When tetragonal RbK₂ZrTeBrF₄ in I4mm is calculated with r2SCAN, the formation energy per atom is -2.8 eV/atom.
When monoclinic Nb₅Se₈ in C2/m is calculated with r2SCAN+rVV10, the formation energy per atom is -1.0 eV/atom.